Zr5WC3 (P3m1) / hybrid DFT (HSE06) (remark: doubtful) / density of states within about 0.2 eV of the Fermi level 0.470 states/eV per atom
PdCuAl2 (P4/mmm) / r²SCAN+D3(BJ)-ATM / density of states within about 0.2 eV of the Fermi level 0.188 states/eV per atom / mean Fermi velocity 11.96 10⁵ m/s
Ti$_3$HfP$_4$ (Pm$\bar{3}$m) / r²SCAN+rVV10+SOC / density of states within about 0.2 eV of the Fermi level 0.588 states/eV per atom
InPd$_2$Cu (Fm$\bar{3}$m), same cell size and shape as HfPd$_2$In / DFT (LDA) / density of states within about 0.2 eV of the Fermi level 0.444 states/eV per atom / mean Fermi velocity 7.592 10⁵ m/s
MoRu$_4$Nb$_3$ (P4/mmm), same cell size and shape as Nb$_3$W$_4$Mo / hybrid DFT (HSE06) / density of states within about 0.2 eV of the Fermi level 0.988 states/eV per atom
Sb$_2$CrO$_2$Te$_3$ (I4/mmm) / DFT (r2SCAN) / density of states within about 0.2 eV of the Fermi level 0.494 states/eV per atom / spin polarisation near the Fermi level 17.92 % / largest spin moment on one atom 3.423 μB
Cu$_2$TiY (P4/mmm) / DFT (r2SCAN) / density of states within about 0.2 eV of the Fermi level 0.869 states/eV per atom / mean Fermi velocity 2.988 10⁵ m/s / spin polarisation near the Fermi level 36.32 % / largest spin moment on one atom 0.522 μB / Drude plasma energy (mean over directions) 4.107 eV / Drude plasma energy (in the basal plane) 4.485 eV
TaNb3C4 (Pm-3m) / rSCAN / density of states within about 0.2 eV of the Fermi level 0.352 states/eV per atom
L21 InCu$_2$Sc, (001) biaxial strain, ε = +1% / r²SCAN+D3(BJ)-ATM+SOC / density of states within about 0.2 eV of the Fermi level 0.347 states/eV per atom / mean Fermi velocity 6.183 10⁵ m/s / energy relative to the unstrained cell 1.343 meV/atom / mean in-plane stress, positive in tension 1.322 GPa
PtCo$_5$ (Cmmm) / hybrid DFT (HSE06) / density of states within about 0.2 eV of the Fermi level 0.277 states/eV per atom / spin polarisation near the Fermi level -33.66 % / largest spin moment on one atom 2.197 μB
Ni4Cu3 (R3) / vdW-DF-cx / density of states within about 0.2 eV of the Fermi level 1.122 states/eV per atom / spin polarisation near the Fermi level -50.45 % / largest spin moment on one atom 0.352 μB
Hf2PdAl3 (R-3m), on the lattice of Hf2NiAl3 / DFT (PBEsol) / density of states within about 0.2 eV of the Fermi level 0.881 states/eV per atom / Drude plasma energy (mean over directions) 3.609 eV / Drude plasma energy (in the basal plane) 3.334 eV / Drude plasma energy (along c) 4.105 eV / resistivity times mean free path, ρλ (mean over directions) 15.11 10⁻¹⁶ Ω m² / resistivity times mean free path, ρλ (in the basal plane) 18.66 10⁻¹⁶ Ω m²